HSE06 predicts that CaC2 (Cmcm) has a calculated band gap of 0.0 eV.